Calculated properties

a shorted capacitor of wurtzite AlN (0001) between Co(0001) electrodes (8 cation planes thick, hcp Co strained to fit the film, abrupt single-domain model) was studied in r2SCAN+rVV10 (remark: the same calculation in HSE06 missed its lab check; an electrode reconstructed), where its electron Schottky barrier height with polarization pointing away from the interface equals 2.86 eV, its n-type SBH (polarization into the interface) equals 3.01 eV, its hole injection barrier at the electrode from which the polarization points away equals 2.07 eV and its hole SBH at the interface on the head side of the polarization vector equals 1.92 eV.